When magnesium titanium trioxide (MgTiO3) in P4mm is calculated with PBEsol (remark: doubtful), the hole mass (harmonic mean over directions) is 1.390 m_e.